HSE06 ΔSCF on r2SCAN+rVV10 geometries run on α-cristobalite SiO2(101) with 4.9 single silanols per nm², C atom (in a molecule with no bond to the surface; bonded to O and 2 C; one of 2 alike) of intact adsorbed hexafluoroacetylacetone (enol), coverage 0.61 per nm² (remark: not checked against measurements; less sure, as electrons probably drifted into a level that the hole pulls down) finished: relative C 1s binding energy (zero at C bonded to O and 2 C in Hhfac vapour, 1.31, 1.36 and 1.52 Å from the neighbouring heavy atoms) = -0.08 eV